Within DFT-r2SCAN, orthorhombic Zr<sub>4</sub>PtSi<sub>4</sub> (space group No. 38) is found to have a net magnetic moment of 0.0 μB/atom.

monoclinic BaAg<sub>2</sub>MnO<sub>6</sub> (space group No. 12) was studied in DFT-r2SCAN, where its density equals 5.53 g/cm³, its energy above competing phases equals 203 meV/atom and its cohesive energy equals 3.99 eV/atom.